Computed values

Crystal	Space group	System	Method	Remark	Result
WNb3HfC5	R3m	vanadium-on-Hf substitution, on 1 of 4 sublattice sites	rev-vdW-DF2	doubtful: the cells may differ in a second way, such as a distortion that only some of them made, so their differences needn't come from the stated change	density of states within about 0.4 eV of the Fermi energy 0.366 states/eV per atom
Rh2TiSi	I4/mmm	neutral Si vacancy, periodic cell with 32 atoms	DFT (r2SCAN)	-	density of states within about 0.4 eV of the Fermi energy 0.359 states/eV per atom
CuPd6Nb	P4/mmm	neutral Pd on the Cu site, periodic cell with 32 atoms	r2SCAN+D3(BJ)	-	density of states within about 0.4 eV of the Fermi energy 0.731 states/eV per atom
La2Ba2Si3Ge	Cm	-	DFT-PBEsol	-	density of states within about 0.4 eV of the Fermi energy 0.669 states/eV per atom; formation energy referenced to the Cmcm phases of BaLaSi2 and BaLaGe2 3.649 meV/atom
NiAs-type aluminum arsenide	-	O-on-As substitution, on 1 of 18 sublattice sites	r2SCAN+rVV10	-	density of states within about 0.4 eV of the Fermi energy 0.124 states/eV per atom
NbHf5TiC7	Cm	-	hybrid DFT (HSE06)	-	density of states within about 0.4 eV of the Fermi energy 0.150 states/eV per atom
YNi4Zn8	C2/m	Pt substituting for Ni, 1 in 8	DFT-PBEsol	-	density of states within about 0.4 eV of the Fermi energy 0.506 states/eV per atom
Ru2PuSi2	I4/mmm	-	hybrid DFT (HSE06)	-	density of states within about 0.4 eV of the Fermi energy 0.384 states/eV per atom; spin polarization around the Fermi energy -1.88 %; largest on-site spin moment 4.852 μB
B20 PtAl	P213	Si substituting for Pt, 6.25% Si	r2SCAN+SOC	-	density of states within about 0.4 eV of the Fermi energy 0.212 states/eV per atom
FeGeOS	P2_12_12_1	-	DFT-PBEsol	-	density of states within about 0.4 eV of the Fermi energy 0.491 states/eV per atom; spin polarization around the Fermi energy -14.66 %; shear modulus (VRH average) 49.21 GPa; Young's modulus E in the Hill approximation 121.2 GPa; largest on-site spin moment 1.214 μB; Voigt-Reuss-Hill Poisson ratio ν_VRH 0.231
Mo2W2V7	C2/m	-	hybrid DFT (HSE06)	-	density of states within about 0.4 eV of the Fermi energy 0.895 states/eV per atom
IrCuAl2	Fm-3m	Pb substituting for Al, 1 in 16	DFT-PBEsol	-	density of states within about 0.4 eV of the Fermi energy 0.379 states/eV per atom